First-principles data

Calculations on the recoil ejection of MoO6S from the surface of monolayer of MoS2, then modified (added O: 5.7 per nm²) (kick along the outward normal to the group MoO6S as a whole, which has 1 Mo-O bond to the surface and whose Mo lies 2.66 Å below the highest atom, 1.40 nm² cell at 0 K, one trajectory after a recoil of 2.389 eV) with r²SCAN molecular dynamics (remark: may be off, as the trajectory didn't conserve energy well) yield a Δz of MoO$_{6}$S at 38.04 fs of 0.510 Å, a Δz of MoO$_{6}$S at 92.04 fs of 1.02 Å and a Δz of MoO$_{6}$S at 170.04 fs of 1.52 Å.